CrFeIr2 (P2/m, No. 10), 2:2 superlattice by SevenNet-0 (machine-learned potential) -> formation energy per atom -0.22 eV atom⁻¹
Ba2Au2GaSn (Pmc21, No. 26), 1:1 superlattice by mBEEF (remark: doubtful: it includes the strain energy of another functional's geometry) -> formation energy per atom -0.75 eV atom⁻¹